DFT results

1. wurtzite ZnO [P63mc, No. 186], V_{Zn}-mediated Na_{Zn} diffusion, path: the lowest for long-range travel within one plane, charge -3: DFT-HSE06 (remark: the pair may not be bound; not checked against measurements) migration barrier 1.29 eV
2. diffusion of the interstitial O in bulk θ-CuAl2: DFT-r2SCAN (remark: not checked against measurements) migration energy 1.36 eV
3. MoSi2 [I4/mmm], Zn migration by the vacancy mechanism, on Si's site, paired with a vacancy of Si: PBEsol on r²SCAN geometries (remark: not checked against measurements; activation energies built on it missed their lab check) migration energy in the (001) plane 0.49 eV, upper bound on the barrier to 3D long-range migration, Em 1.32 eV, peak energy of the highest impurity–vacancy exchange step, measured from the most strongly bound impurity–vacancy pair 0.37 eV
4. HfN [Fm-3m, No. 225], Hf diffusion via vacancies, diffusion of a constituent element: optB86b-vdW on r²SCAN geometries (remark: not checked against measurements; activation energies built on it missed their lab check) migration energy for three-dimensional diffusion 4.77 eV